Simulation summary

- Gd₂ThMg in P4/mmm: r2SCAN reflectance at a wavelength of 450 nm 62 %, reflectance at a wavelength of 550 nm 62 %, reflectance at a wavelength of 633 nm 62 %, reflectance at a wavelength of 650 nm 62 %
- Ba₄P₂I in R3̄m: r2SCAN+rVV10 occupation n_5p per Ba atom 6.0, mean energy of the filled barium 5p states measured from the Fermi level -14.22 eV, occupation n_3p per P atom 5.0, mean energy of the filled phosphorus 3p states measured from the Fermi level -1.81 eV, occupation n_5p per I atom 5.7, mean energy of the filled iodine 5p states measured from the Fermi level -4.90 eV
- Ba₅Sb₂ in C2/c: r2SCAN+rVV10 electron band mass 1.50 m_0
- K₃Eu(PO₄)₂ in P2₁/m: r2SCAN N_v at room temperature 8.8e+20 per cm³, energy offset ΔE to the next same-spin valence band 0.00 eV, energy spacing ΔE between the α- and β-spin valence-band tops 0.07 eV
- In₂(CN₂)₃ in R3̄c: r2SCAN bulk elastic modulus 82 GPa
- LaGdCu₂O₂Se₂ in P4mm: HSE06 theoretical smallest valence-to-conduction band separation at the same k-point 2.43 eV
- LaMn₂Si₂B in P4/mmm: r2SCAN volume 15.7 Å³ per atom
- NbMnGa in Imma: r2SCAN logarithmic volume derivative of the magnetic moment 1.12, bulk modulus of elasticity 142 GPa